First-principles data

2H-WS2 (space group P63/mmc) (+6.75% shear strain between [0001] and [1-100]) was studied in PET-MAD-S 1.6+D3(BJ) (machine-learned potential), where its lowest optical phonon at the zone centre (negative if imaginary) equals 16.58 cm⁻¹.
Ca1 Sb1 Sr1 (space group I4/mmm, tetragonal) (at 8 GPa) was studied in PBEsol, where its lowest optical phonon at the zone centre (negative if imaginary) equals 67.67 cm⁻¹.
Within r²SCAN, TiSi2-type TiGe2 (+0.5% biaxial strain in the (001) plane) is found to have a lowest optical phonon at the zone centre (negative if imaginary) of 94.43 cm⁻¹.
Within rVV10, ScInS3 (space group P21/m) (+1.5% uniaxial strain along [010], other dimensions held) is found to have a lowest optical phonon at the zone centre (negative if imaginary) of 28.42 cm⁻¹.
As2 Nb1 Sn2 Ti1 (space group P4mm, tetragonal) was studied in SevenNet-0 (machine-learned potential), where its lowest optical phonon at the zone centre (negative if imaginary) equals 58.40 cm⁻¹.
Within LDA, Cu1 Nb1 (space group P63/mmc, hexagonal) is found to have a lowest optical phonon at the zone centre (negative if imaginary) of 144.6 cm⁻¹.
As1 K3 O9 Ta2 (space group P-3m1, trigonal) was studied in PBEsol, where its lowest optical phonon at the zone centre (negative if imaginary) equals 160.0 cm⁻¹, its mean electronic relative permittivity equals 5.120, its long-wavelength refractive index (mean over directions) equals 2.263 and its birefringence (extraordinary less ordinary index) equals -0.006.
BSH (space group P21/m) (on the lattice of BSF) was studied in rVV10, where its lowest optical phonon at the zone centre (negative if imaginary) equals 73.97 cm⁻¹.
1T-MnO2 was studied in rVV10, where its lowest optical phonon at the zone centre (negative if imaginary) equals 395.4 cm⁻¹.
Zr3MnO (space group Pm-3m) (-1% uniaxial strain along [110]) was studied in r²SCAN, where its lowest optical phonon at the zone centre (negative if imaginary) equals 142.4 cm⁻¹.
Au1 Zn4 (space group I4/mmm, tetragonal) was studied in PBEsol, where its lowest optical phonon at the zone centre (negative if imaginary) equals 72.22 cm⁻¹.
B11 TiAg (space group P4/nmm, tetragonal) (+2.4% shear strain between [100] and [001]) was studied in PBEsol, where its lowest optical phonon at the zone centre (negative if imaginary) equals 95.72 cm⁻¹.